Computed values

Q: What does HLE17 give for SrAgBiSe3 in P21/m?
A: The theoretical band gap is 1.35 eV.

Task: estimate the PBEsol result for a Re_Nb center in Nb3S4 in P63/m (1 out of 12).
Answer: DOS near EF (about ±0.4 eV) 0.327 states/eV per atom

Q: What does PBEsol give for V12Co3Pd in Fm-3?
A: The formation energy from the elements is -0.20 eV atom⁻¹.

Q: What does r2SCAN give for a neutral S vacancy (next to 2 Pt and 1 Ti) in TiSnPtS6 in Cm (27-atom cell, from the pure elements) (remark: doubtful: it includes the strain energy of another functional's geometry)?
A: The defect formation enthalpy ΔHf is 1.69 eV.